DFT results

[band alignment in G0W0 (on r²SCAN's bands)] Pr3TaO4Cl6 in P63/m, (10-10) surface (remark: 4f levels left out): E_vac − E_VBM at the G0W0 level = 10.23 eV, E_vac − E_CBM (G0W0, most stable face) = 3.91 eV
[band alignment in G0W0 (on r²SCAN's bands)] Ba3 O12 Sr1 Ti4 in I4mm, no. 107, (310) face (remark: a learned potential puts a cut that couldn't be used 0.13 J/m² lower): E_vac − E_VBM at the G0W0 level = 6.63 eV, E_vac − E_CBM (G0W0, most stable face) = 3.08 eV
[band alignment in G0W0 (on r²SCAN's bands)] Cd4TeS3 in R3m, (11-20) surface: E_vac − E_VBM at the G0W0 level = 5.90 eV, E_vac − E_CBM (G0W0, most stable face) = 4.96 eV
[band alignment in G0W0 (on r²SCAN's bands)] Pb2 S6 Si1 in Ibam, no. 72, (110) face (remark: the crystal distorts in a learned potential): E_vac − E_VBM at the G0W0 level = 6.25 eV, EA (G0W0) = 4.38 eV, Ev(rutile TiO2) − Ev at the G0W0 level = -1.92 eV, G0W0 quasiparticle barrier height min(Φe, Φh) from TiO2 (rutile) = -1.92 eV, G₀W₀ CBM of the lowest-energy facet referenced to the CBM of rutile TiO2 = 0.41 eV